PBEsol+SOC run on PtMn in P4/mmm, +1.5% uniaxial strain along [100] finished: magnitude of the largest atomic orbital magnetic moment = 0.039 Bohr magnetons
PBEsol+DMFT run on BaSrPbRuO6 in F-43m (remark: not the ground state) finished: largest persistent d-electron local moment in the paramagnet = 2.619 Bohr magnetons, highest instantaneous on-site magnetic moment of the d electrons = 2.898 Bohr magnetons
r2SCAN+rVV10 run on C₁₄H₁₂N₂O₄ in P1̄, #2, +1.6% equibiaxial strain in (001) (remark: doubtful: the cell may not be fully relaxed) finished: electron effective mass = 2.59 mₑ
PET-OMat-S (machine-learned potential) run on Fe₂Ir in C2/m, #12 finished: atomic volume = 12.7 Å^3/atom
r2SCAN+D3(BJ) run on demicheleite-(Br) (bismuth sulfobromide) finished: electron effective mass = 0.43 mₑ
rVV10 run on Hf₂TaSnS₈ in P3m1, #156 finished: calculated band gap E_g = 0.00 eV
DFT-PBEsol run on BaIr₂Ga₅ in Immm, #71, shear strain of +4.5% between the [001] and [100] directions finished: DOS within ~0.2 eV of E_F = 0.450 states/eV per atom, total energy per atom referenced to zero strain = 4.116 meV/atom, shear stress σ_s = 1.476 GPa
Tersoff (force field) run on GeSi13 in Cm, at 1 GPa finished: atomic volume = 20.0 Å^3/atom
DFT-HSE06 run on Ir₃Co₄ in R3m, #160 finished: DOS within ~0.2 eV of E_F = 0.474 states/eV per atom, DOS spin polarization near E_F = -26.73 %, maximum local spin moment = 2.184 Bohr magnetons
SevenNet-l3i5 (machine-learned potential) run on Ba₂PtFeZn₆ in Fm3̄m, #225 finished: lowest optical phonon frequency at Γ (imaginary shown as negative) = -39.73 cm-1
r2SCAN0 run on orthorhombic bismuth selenide, uniaxial strain ε = +0.75% along [010] finished: calculated band gap E_g = 2.35 eV [measured: unstrained Bi2Se3 (phase not stated): band gap 0.3 eV (approximate value)]
SevenNet-0 (machine-learned potential) run on Sr₂CaBi₂ in Cmc2₁, #36 (remark: without LO-TO splitting) finished: ω_max(Γ) = 160 cm-1
GAM run on Ti5Al3 in I4/mcm finished: DOS spin polarization near E_F = -3.46 %, maximum local spin moment = 0.311 Bohr magnetons
DFT-r2SCAN run on Ni₆In₂SnSb in P6̄m2, #187 finished: atomic volume = 15.4 Å^3/atom
LAK run on Sb4S3 in R-3m finished: DOS within ~0.4 eV of E_F = 0.092 states/eV per atom
PBEsol+DMFT run on MnCo3 in P63/mmc finished: largest persistent d-electron local moment in the paramagnet = 1.403 Bohr magnetons, highest instantaneous on-site magnetic moment of the d electrons = 2.462 Bohr magnetons, quasi-particle mass in units of the bare band mass = 2.074
rVV10 run on SbPTe in P4/nmm, #129 (remark: doubtful) finished: DOS within ~0.2 eV of E_F = 0.609 states/eV per atom
DFT-r2SCAN run on BaTiP₂ in P4/nmm, #129 finished: calculated band gap E_g = 0.00 eV
SevenNet-0 (machine-learned potential) run on SrO₆Br₂ in C2/c, #15 finished: atomic volume = 17.4 Å^3/atom
DFT-PBEsol run on UAsTe in I4/mmm finished: density ρ = 10.35 g/cc, mean nearest-neighbour distance = 2.945 Å, unit-cell edge length a = 4.101 Å, c lattice constant = 16.81 Å, average As-site bond length (8 nearest neighbors) = 2.880 Å [measured: density 9.836 g/cm³ (UGeTe type, X-ray diffraction), a = 4.148, c = 17.254 Å]
evGW0@r2SCAN run on Cs₂SrSnGeS₄ in Cm, #8 finished: calculated min. direct gap = 2.265 eV
DFT-r2SCAN run on Zr₂Ti₂CN₃ in R3m, #160, uniaxial [0001] strain of +2.4%, laterally clamped finished: mean nearest-neighbour distance = 2.215 Å, distance from zirconium to the closest atom in its first coordination shell = 2.271 Å, d_max from Zr to its first coordination shell = 2.320 Å
DFT-PBEsol run on white tin (tin), uniaxial strain ε = -1.2% along [001] finished: DOS within ~0.2 eV of E_F = 0.466 states/eV per atom, ⟨v_F⟩ = 13.03 10⁵ m/s, total energy per atom referenced to zero strain = 0.663 meV/atom, tension-positive uniaxial stress = -0.572 GPa
AM05 run on AgAl₂Se₄ in P4̄2m, #111 finished: calculated band gap E_g = 0.00 eV
PBEsol+D3 run on Sr2SnO2S2 in C2/m finished: calculated band gap E_g = 2.20 eV
DFT-r2SCAN run on In2Al4P5Sb in P3m1 finished: formation energy per atom = -0.50 eV/atom
r2SCAN+rVV10 run on PdSeBr in C2/m, #12 finished: atomic volume = 24.2 Å^3/atom
DFT-r2SCAN run on ZrMnGaC in P6̄m2, #187 (remark: doubtful: it includes the strain energy of another functional's geometry) finished: formation energy per atom = -0.37 eV/atom
PBE0 run on Ga₃PAs₂ in I4̄m2, #119, same cell size and shape as In₃PAs₂ finished: calculated band gap E_g = 0.31 eV
DFT-r2SCAN run on Hf4AlC3 in P63/mmc finished: atomic volume = 14.5 Å^3/atom
MS0 run on CrZn₃ in I4/mmm, #139, ferromagnetic configuration finished: magnetization M = 0.82 Bohr magnetons per atom
DFT-PBEsol run on SnSi7C8 in R3m finished: directionally averaged hole effective mass (harmonic mean) = 0.611 mₑ